{"compound": "ammonium heptafluoroprotactinate", "space_group": "P2_1/c, monoclinic", "method": "r²SCAN+rVV10", "elastic constant C46 [GPa]": 1.0}
{"compound": "C7H8Cl3N", "space_group": "P21/c", "method": "r²SCAN+rVV10", "energy above the convex hull [meV/atom]": 182, "cohesive energy Ec [eV/atom]": 4.49, "ρ [g/cm3]": 1.66}